Computed values

non-crystalline InGaZnO4 formed by cooling at 3 kelvin per picosecond, O atom (neighbours Ga at 1.88 Å (which has 4 O), Ga at 2.00 Å (3 O), Zn at 2.08 Å (4 O), Zn at 2.30 Å (4 O); 2.47 Å from the defect) at an O vacancy (charge 0; the missing O was bonded to 2 Ga and 2 Zn; nearest metals Ga at 1.5 Å, Zn at 1.8 Å, Zn at 1.9 Å, Ga at 2.4 Å and Zn at 3.5 Å); LAK on r²SCAN geometries (remark: such values missed their lab check; a learned potential made the glass; the sign means little, as η is near 1); C_Q(¹⁷O): 1.83 MHz; quadrupolar asymmetry parameter ηQ: 0.97